First-principles data

| formula | symmetry | observed | method | remark | bulk modulus B_0 [GPa] |
|---|---|---|---|---|---|
| Bi5SbSe6 | P3m1 | - | SevenNet-0+D3(BJ) (machine-learned potential) | - | 42 |
| HgCd₃S₂Se₂ | No. 25 | - | PBEsol+D3(BJ) | - | 62 |
| FePtNi6 | P4/mmm | - | PET-OMat-S (machine-learned potential) | - | 193 |
| ZnS | P6222 | ZnS (phase not stated): bulk modulus 76.9 GPa | PET-MAD-S 1.6+D3(BJ) (machine-learned potential) | - | 91 |
| Ta5Co11 | P4mm | - | EAM (force field) | - | 227 |
| cuprite (Cu₂O) | - | bulk modulus 105 GPa | DFT-LDA | doubtful | 147 |
| RuIr₃Ni₂Si₃ | No. 156 | - | MACE-MPA-0 (machine-learned potential) | - | 190 |
| Si₃C₂Ge | No. 25 | - | PET-OMat-S (machine-learned potential) | - | 136 |
| Ga₃AlN₄ | No. 156 | - | GFN1-xTB (tight binding) | - | 98 |
| B2 NiTi | Pm-3m | bulk modulus 140 GPa (B2) | PET-OMat-S (machine-learned potential) | - | 154 |
| MoCrS₄ | No. 187 | - | PBE+D3(BJ) | - | 59 |
| SnGeSSe₃ | No. 156 | - | PET-OMat-S+D3(BJ) (machine-learned potential) | - | 42 |
| Ti₃PtPd₂Ge₃ | No. 38 | - | MACE-MPA-0 (machine-learned potential) | - | 155 |
| rhombohedral GeTe | - | bulk modulus 49.9 GPa | r²SCAN | - | 31 |
| PbSnC₂ | No. 156 | - | PET-MAD-S 1.6 (machine-learned potential) | - | 93 |
| NbVCN | No. 25 | - | PET-OMat-S (machine-learned potential) | - | 306 |